Task: estimate the HSE06 result for orthorhombic Ba₃PdO₄ in Pmmm, No. 47.
Answer: calculated band gap 1.70 eV

Q: What does r2SCAN+rVV10 give for monoclinic IrIn₃₁Sb₃₂ in Cm, No. 8?
A: The energy above competing phases is 57 meV/atom, the cohesive energy is 2.95 eV/atom and the states at Fermi level is 0.05 per eV per atom.

Task: estimate the r2SCAN+rVV10 result for a (0001) slab of hexagonal Rb₃MgScHfO₆ in P-6c2, No. 188.
Answer: semilocal ionisation energy 1.35 eV and semilocal electron affinity -2.96 eV

Task: estimate the r²SCAN result for BaMgPt in P4/nmm.
Answer: magnetic moment 0.00 μB/atom

Q: What does r2SCAN+rVV10 give for BaBe2As2 in I4/mmm?
A: The bulk modulus is 66 GPa.

Q: What does r2SCAN+rVV10 give for tetragonal Hg₂GaSn in I-42d, No. 122?
A: The formation energy is 0.11 eV/atom.

Task: estimate the r²SCAN result for monoclinic YIr₃B in Pc, No. 7.
Answer: magnetic moment 0.00 μB/atom

Task: estimate the r²SCAN result for orthorhombic BaMn₂AsN in Cmcm, No. 63.
Answer: volume 18.8 Å³/atom